Computed values

## Sr$_2$MgPt$_2$Sn$_3$(010) surface (Cm), 11.1 Å film
r²SCAN+SOC results
near-Fermi-level density of states (DOS, window half-width ≈ 0.2 eV): 0.416 states/eV per atom

## MoBr3 (Pmmn)
DD-r²SCANH results
theoretical widest gap in the density of states around E$_F$: 3.567 eV
theoretical gap between the highest occupied and lowest unoccupied levels: 3.567 eV
maximum spin magnetic moment on a single atom: 2.176 Bohr magnetons

## ordered Zn$_{0.5}$Cd$_{0.5}$SnSb$_2$ (I$\bar{4}$)
GAM results
arithmetic mean of the Voigt and Reuss shear moduli: 18.88 GPa
modulus of elasticity (Hill average): 47.18 GPa
highest phonon frequency at q = 0 for the cell used in the calculation: 162.7 cm-1
excess enthalpy over a mechanical mixture of I$\bar{4}$2d ZnSnSb$_2$ and I$\bar{4}$2d CdSnSb$_2$: 4.098 meV per atom
ν (Hill average): 0.250
polycrystalline P-wave velocity: 3.318 km/s

## Ba$_8$Pd$_3$P (R$\bar{3}$m), neutral point defect P$_{Pd}$, 24-atom cell
v2-sregTM results
near-Fermi-level density of states (DOS, window half-width ≈ 0.4 eV): 0.835 states/eV per atom